DFT results

Compound  Symmetry  Case  Theory  Remark  Result
silver tetrathioarsenate  Pmn21  Na_Ag (site 2 of 2), 1 of 12 replaced  DFT-LDA  -  calculated HOMO-LUMO energy gap ΔEHL 0.408 eV
ordered Mg0.25Zn0.75S0.875Se0.125  Cm  V_Mg^{0} (site 2 of 2), supercell size: 32 atoms  DFT (PBEsol)  doubtful: the moment doesn't fit the electron count, so bands are partly filled on this k-mesh  net spin magnetisation per cell 1.561 μB; largest on-site spin moment 0.297 μB
PdNF  P-1  O_F, 1 of 12 replaced  DFT (r2SCAN)  -  energy of substitution 2.05 eV
SrSn2O3  Cmcm  -  AM05  -  electron band mass 0.15 mₑ
MgPtPd4  Cmmm  -  DFT (PBEsol)  -  lowest zone-center optical phonon frequency (negative if imaginary) 115.0 cm⁻¹
Ti3AlC  R-3m  Cd_Ti, 1 of 21 replaced  DFT (PBEsol)  -  density of states within about 0.4 eV of the Fermi energy 0.663 states/eV per atom
antiperovskite Ba3SnO  -  S_O, 1 of 8 replaced  GAM  -  energy of substitution 1.59 eV
ordered Ba0.25Ca0.25Sr0.5Cd  Pm  -  PET-OMat-S (machine-learned potential)  doubtful: it relaxed to a cell whose proportions differ from the given one's by over 8%  mean atomic volume 37.0 Å³ per atom
(101)-oriented La4YSn3 surface  I4/mcm  13.9 Å thick  DFT (r2SCAN)  -  WF 3.08 eV
Ir3RhAl4  I4/mmm  (100) surface, 8.4 Å film  DFT (r2SCAN)  -  WF 5.12 eV
(010)-oriented dichromium boride surface  Fddd  5.5 Å thick  TASK  -  density of states within about 0.2 eV of the Fermi energy 0.692 states/eV per atom
In2Ga2P3As  Cm  (010) surface, 8.1 Å film  HISS  -  CBM depth below vacuum 3.50 eV